{"formula": "reduced-density amorphous InGaZnO₄ (ρ = 5.53 g cm⁻³)", "case": "In atom (bonded to 5 O; to 6 O without the defect; 2.52 Å from the defect) at interstitial H (charge -1; as a hydroxyl; nearest metals Zn at 2.4 Å, In at 2.5 Å, In at 2.5 Å, In at 2.6 Å and Ga at 2.9 Å)", "xc": "DFT (r2SCAN)", "remark": "not checked against measurements; a learned potential made the glass; it may ionize in a larger cell; metals trap two of the electrons, and in HSE06 such forms are almost never as stable as charge +1; without the cell's charged background, about 0.2 eV higher per unit of positive charge; with the core hole its sign may differ", "initial-state In 1s binding energy relative to the average for indium in the defect-free film [eV]": 0.41, "initial-state ΔBE(In 1s) vs. the same atom without the defect [eV]": -0.06}